According to r2SCAN, Y2RhZn3 in #8 has a D(EF) of 0.62 per eV per atom.
According to r²SCAN+U, Rb2CeNb2O7 in Cmcm has a D(EF) of 0.12 per eV per atom.
According to r2SCAN, Ti4Ga2AlGe5 in #119 has a D(EF) of 0.46 per eV per atom.
According to r2SCAN, Mg2AuGa in #225 has a D(EF) of 0.31 per eV per atom.
At the r2SCAN level, YSc3 in #187 shows a D(EF) of 0.78 per eV per atom.
According to r2SCAN, Ti2RhIn in #123 has a D(EF) of 0.93 per eV per atom.
According to r2SCAN, La2PdSi in #11 has a D(EF) of 0.58 per eV per atom.
At the r2SCAN level, YMgPt4Ga2 in #166 shows a D(EF) of 0.42 per eV per atom.
According to r2SCAN, MgPd3Ga2 in #123 has a D(EF) of 0.35 per eV per atom.
According to r2SCAN, LaNiAuAl5 in #44 has a D(EF) of 0.29 per eV per atom.
At the r2SCAN level, V5W2Ir in #139 shows a D(EF) of 0.41 per eV per atom.
According to r2SCAN, W3Ru3Pt2 in #47 has a D(EF) of 0.60 per eV per atom.
According to r2SCAN, Y3Mg4Cu4 in #71 has a D(EF) of 0.72 per eV per atom.
At the r2SCAN level, La2MgPd5 in #107 shows a D(EF) of 0.43 per eV per atom.
At the r2SCAN level, MnPd4Au in #65 shows a D(EF) of 0.59 per eV per atom.
According to r²SCAN+U+rVV10, AgV2Br6 in P-31m has a D(EF) of 0.42 per eV per atom.
According to r2SCAN, La3Co7Pt2 in #166 has a D(EF) of 0.34 per eV per atom.
At the r2SCAN level, Fe3Ni12Rh in #123 shows a D(EF) of 0.81 per eV per atom.
According to r2SCAN, Mn2Sn in #62 has a D(EF) of 0.68 per eV per atom.
At the r2SCAN level, Sc2Ni7 in P63/mmc shows a D(EF) of 0.79 per eV per atom.
According to r2SCAN, Ti5AuAl2 in #139 has a D(EF) of 0.69 per eV per atom.
According to r2SCAN, LaIrPtSn2 in P4/nmm has a D(EF) of 0.56 per eV per atom.
According to r2SCAN, Fe2CoIr3 in Cmmm has a D(EF) of 0.40 per eV per atom.
According to r2SCAN, Sr2Ag4AlSn3 in #115 has a D(EF) of 0.41 per eV per atom.
At the r²SCAN+rVV10 level, Y8ZnGe3Te4 in #166 shows a D(EF) of 0.35 per eV per atom.
According to r2SCAN, Hf4NbAl3 in #123 has a D(EF) of 0.27 per eV per atom.
At the r²SCAN+rVV10 level, Y8Ge3TeSe4 in #166 shows a D(EF) of 0.22 per eV per atom.
According to r2SCAN, La3YSn2 in #72 has a D(EF) of 0.69 per eV per atom.
According to r2SCAN, Sc2Ga3Sn3 in #47 has a D(EF) of 0.42 per eV per atom.
At the r²SCAN+rVV10 level, PtAuBi4 in #14 shows a D(EF) of 0.50 per eV per atom.
According to r2SCAN, Sr3Mg4Ge4 in #71 has a D(EF) of 0.098 per eV per atom.
At the r²SCAN+U level, Bi2FeSbO8 in #65 shows a D(EF) of 0.22 per eV per atom.